Calculated properties

compound; space group; case; functional; work function [eV]
ordered Sc2In0.5Al0.5; -; (11-20) slab, ~7 Å thick, outermost Al replaced by Ge; GGA-PBEsol; 3.71
NpTe; Fm-3m; (110) surface, 12.9 Å film; GGA-PBEsol; 3.21